With r2SCAN meta-GGA, we obtain for lanthanum manganese silicide (LaMnSi₂) (Cmcm, orthorhombic) a resistivity–mean free path product along the worst axis of 55.2 ×10⁻¹⁶ Ω m².
Calculations on LaAu (Cmcm) with r2SCAN meta-GGA yield a resistivity–mean free path product along the worst axis of 18.3 ×10⁻¹⁶ Ω m².
With r2SCAN meta-GGA, we obtain for Pd₆Zn₃In intermetallic (P2₁/m, monoclinic) a resistivity–mean free path product along the worst axis of 17.4 ×10⁻¹⁶ Ω m².
With r2SCAN meta-GGA, we obtain for ordered LaGe₀.₅Si₁.₅ (Fmmm, orthorhombic) a resistivity–mean free path product along the worst axis of 20.9 ×10⁻¹⁶ Ω m².